When Ba₂SrO₃ in C2/m, no. 12 (C2 ordered phase) is calculated with SevenNet-0 (machine-learned potential), the ΔE_f is -2.61 eV atom⁻¹.